DFT-r2SCAN run on glassy InGaZnO4, O atom (neighbours Zn at 2.03 Å (which has 5 O), In at 2.16 Å (5 O), Zn at 2.17 Å (5 O), In at 2.27 Å (5 O); 2.69 Å from the defect) at interstitial H (charge -1; as H on metal; nearest metals In at 1.9 Å, In at 2.0 Å, Zn at 3.3 Å, Zn at 3.3 Å and Ga at 3.3 Å) (remark: such values missed their lab check; a learned potential made the glass; usually not the lowest form at this charge) finished: ¹⁷O C_Q = 4.61 MHz, asymmetry η_Q of the quadrupole coupling tensor = 0.14